Task: estimate the RPBE result for Ru replacing Ni at the Σ5 (310) symmetric tilt boundary about [001] in fluorite-structured NiSi2 (1 solute atom per 0.92 nm²) (remark: not checked against measurements).
Answer: segregation energy from a substitutional site in bulk NiSi2 (negative if bound) (most stable site) 0.05 eV